Computed values

r2SCAN+rVV10 gives Sn/Ir(111) surface alloy with 0.25 ML Sn in the top layer (remark: the program warned about an electronic state; the added element's arrangement is assumed) a d-band center of surface-layer Ir relative to the Fermi level of -2.19 eV.

DFT (PBEsol) predicts that a 2-ML-thick Ir film grown pseudomorphically on Rh(111) (remark: the added element's arrangement is assumed) has a d-band center of surface-layer Ir relative to the Fermi level of -2.35 eV.

r2SCAN+rVV10 gives W(110) with Ir in a quarter of its top layer (remark: the added element's arrangement is assumed) a d-band center of surface-layer Ir relative to the Fermi level of -2.32 eV and a d-band center of surface-layer W relative to the Fermi level of -0.14 eV.